When HN(CH3)2 adsorbed on Ir(111) is calculated with rev-vdW-DF2 (remark: this method missed its lab check), the adsorption energy E_ads (negative = bound) is -1.56 eV and the formation energy taking CH4(g), NH3(g) and H2(g) as reference states is 0.33 eV. We ran HSE06-D3//r2SCAN+rVV10 on N2O on a hydroxylated hexagonal La2O3(0001) slab with 10.0 surface OH per nm² (molecular adsorption, coverage 0.83 nm⁻²) (remark: not checked against measurements; one of several forms of this termination; the surface is metastable, as it has a lower form) and found that its adsorption energy (negative if bound) is -0.32 eV. When AsH3 adsorbate on θ-TaN(0001) with 100% NH occupancy of the next N layer sites (molecular adsorption, coverage 1.12 nm⁻²) is calculated with rev-vdW-DF2 (remark: not checked against measurements; an idealized termination), the adsorption energy (negative if bound) is -0.21 eV. We ran HSE06-D3//r2SCAN+rVV10 on GaMe3 adsorbed on 4H-SiC(0001), with one H on each top Si atom (coverage 1.02 per nm², intact) (remark: not checked against measurements) and found that its adsorption energy (negative if bound) is -0.50 eV.